Computed values

Q: What does DFT-PBEsol give for praseodymium iridium boride (PrIr3B2) (space group P6/mmm) (face: (0 0 1))?
A: The area-averaged γ of the equilibrium crystal shape (ECS) is 2.01 J m⁻², the dominant facet family's share of the equilibrium crystal shape (ECS) area is 32 %, the particle flatness (Wulff model) is 1.28, the elongation of the crystal's equilibrium form is 1, the Wulff crystal sphericity is 0.95 and the formation energy of a 5 nm nanoparticle is -0.406 eV/atom.